## reaction C3F6(g) + e⁻ → CF2CFCF2⁻(g) + F(g), parent molecule: hexafluoropropene
r²SCAN-D4//ωB97X-D3(BJ) results
remark: not checked against measurements
thermochemical threshold at 0 K: 3.64 eV

## wurtzite cadmium sulfide, interstitial C (C_i), with the pure elements as reservoirs
rev-vdW-DF2 with HSE06 band edges results
remark: a lower state may be missing; not checked against measurements
formation energy with the Fermi level at midgap: 4.62 eV
thermodynamically stable charge state at EF = E_VBM + Eg/2: 1 e

## gallium nitride, Ga-on-N antisite (Ga_N), in its lowest form at each charge
DFT-HSE06 results
remark: not checked against measurements
minimum principal component of the elastic dipole tensor for q = 0 (positive = expansive): 19.6 eV
P2 (q = 0), elastic dipole tensor eigenvalue with P1 ≤ P2 ≤ P3 (positive for expansion): 19.6 eV
maximum eigenvalue of the elastic dipole tensor Pij for q = 0 (positive = expansive): 29.9 eV

## ZrO2:Lu,Nb (3.12 and 3.12 cat%, respectively) in the monoclinic P21/c phase, stress-free, one quasi-random Zr30LuNbO64 cell
DFT (LDA) results
remark: not checked against measurements
orientationally averaged ε∞: 5.34

## amorphous indium gallium zinc oxide with an atomic ratio of In:Ga:Zn = 10:1:1, O atom (neighbours In at 2.17 Å (which has 6 O), In at 2.23 Å (6 O), In at 2.23 Å (6 O), In at 2.28 Å (5 O)), defect-free, quenched sample 1, 1 eV broadening, energy scale calibrated to ZnO's measured peak
LAK with a full core hole on r²SCAN geometries results
remark: such values missed their lab check; a learned potential made the glass
X-ray absorption onset E_onset at the O K edge (0.25 Mb criterion): 531.26 eV
normalized first moment of the O K-edge XAS spectrum over 528–548 eV: 537.92 eV
O K-edge XANES peak energy (peak 1 of 2): 533.7 eV
energy of the 2nd of 2 peaks in the O K-edge XANES: 538.4 eV

## inward transport of atomic hydrogen at the NiSi2 (111) facet terminated by silicon, the most weakly bound atom of an adsorbed layer of 9.8 H atoms/nm² (5 per cell), with the others left on the surface, from its most stable site up to 2.58 Å deep to that 2.58 to 5.16 Å deep, no tunneling
BEEF-vdW + harmonic transition-state theory on rescaled rev-vdW-DF2 geometries and vibrations results
remark: not checked against measurements
decimal logarithm of the rate constant k in reciprocal seconds at 200 °C: 8.1
decimal logarithm of the rate constant k in reciprocal seconds at 300 °C: 9.0
decimal logarithm of the rate constant k in reciprocal seconds at 400 °C: 9.6

## gas-phase ion-pair formation e⁻ + Mg(OH)(OMe) → Mg(OH)⁺ + OCH3⁻ + e⁻
CCSD(T)//ωB97X-D3(BJ) results
remark: not checked against measurements
thermochemical threshold at 0 K: 10.01 eV

## alpha-quartz silica, C substituting for Si (C_Si), charge +1, spin 1/2, about C1 symmetry, nucleus: Si with 4 O at 1.61 to 1.62 Å, 4.15 Å from the atom with the most spin
DFT-HSE06 results
remark: the isotropic part lacks core polarization
²⁹Si isotropic hf coupling (Axx + Ayy + Azz)/3: -0.81 MHz
anisotropic HF interaction constant b for ²⁹Si (defined by A∥ = a + 2b): -0.35 MHz

## aqueous species Sc(HPO4)(H2O)5⁺, pentagonal bipyramidal, singlet, ligand bound by 2 phosphoryl O, protonated at phosphoryl O; ligand, in any protonation state: phosphate
B3LYP-D4/C-PCM with 12 explicit outer waters results
mean Sc–O_phosphoryl distance: 2.173 Å
average Sc–Ow bond distance: 2.203 Å
number of hydrogen bonds donated to outer-sphere water molecules: 11
number of hydrogen bonds donated to the solute by outer-shell water molecules: 7

## H-covered Al0.25Ga0.75N(000-1), reaction Mg(C5H5)2(g) + H* → MgC5H5* + C5H6(g) (exchange with a surface group; the molecule's C atom bonds to the surface group's H atom, and the rest of the molecule stays on the surface) at a surface N atom, H on three top atoms in four, 1.04 nm² cell
ωB97M-V//r²SCAN+rVV10 results
remark: not checked against measurements; one random arrangement of the alloy
adsorption energy prior to reaction, negative for binding: -0.91 eV
reaction energy ΔE, separated reactants → separated products: -0.10 eV
ΔE_rxn from the separated reactants to the adsorbed products, prior to desorption: 0.18 eV

## interstitial N2 molecule in amorphous In-Ga-Zn oxide (In:Ga:Zn = 1:2:1), charge 0, as an N2 molecule, with N bonded to no metal, and N bonded to no metal
DFT-r2SCAN results
remark: a learned potential made the glass
bond distance R_N–N: 1.094 Å
ω_max of the defect (harmonic, host fixed): 2392 cm⁻¹
⟨q_Bader⟩ of those N atoms: -0.03 e

## hydroxylated m-HfO2(-111) with 2.3 terminal and 2.3 bridging OH groups per nm², band of the antisymmetric C-H stretch of CH2 bonded to C and S (mixed with the antisymmetric C-H stretch of CH3 bonded to C; one mode per cell) at the reacting site after the step OH* + EtSH → SEt* + H2O, 1.3 nm² cell
r²SCAN+rVV10 results
remark: the product may have lower forms
mean bond distance of the stretching bonds: 1.092 Å
Cartesian harmonic force constant k coupling the two atoms along their bond: 30.4 eV/Å²
fraction of the band's vibrational character from the assigned motion: 71 %

## reaction 1/2 [Cu(Me-amd)]2(g) + [AlCl3]2(g) + 5/2 H2(g) → CuAl2(s) + CH3CHNCH3(g) + HCN(g) + 6 HCl(g), Me-amd: N,N'-dimethylacetamidinate
ωB97M(2) with measured sublimation enthalpies and rev-vdW-DF2's formation energy of the solid results
remark: the same calculation in ωB97M-V missed its lab check
298 K reaction enthalpy: 8.39 eV

## isolated F⁰–Ta⁰ atom pair, lowest electronic state found, relative to the separate atoms
scalar-relativistic CCSD(T) results
remark: not checked against measurements
two-body interaction energy at 0.5 Å separation: 949.2 eV
two-body interaction energy at 0.6 Å separation: 514.5 eV
two-body interaction energy at 0.7 Å separation: 284.8 eV

## an isolated pair of neutral K and Zn atoms, lowest electronic state found, relative to the separate atoms
scalar-relativistic MP2 results
remark: not checked against measurements
two-body interaction energy at 1.1 Å separation: 57.82 eV
two-body interaction energy at 1.2 Å separation: 39.16 eV
two-body interaction energy at 1.3 Å separation: 26.93 eV
two-body interaction energy at 1.4 Å separation: 18.95 eV
two-body interaction energy at 1.5 Å separation: 13.70 eV
two-body interaction energy at 1.6 Å separation: 10.18 eV

## pristine NiAl (110) facet, Cl atom (bonded to Ni and 2 Al of the surface; one of 2 alike) of reacted Cl2 (split into 2 × Cl (on Al and Ni)), coverage 1.08 per nm²
PBEsol ΔSCF on r²SCAN+rVV10 geometries results
remark: its lab check passed, but had no case like this; other products may be lower
binding energy Eb of the chlorine 2p3/2 level with respect to the Fermi energy after calibration to one experimental line: 198.82 eV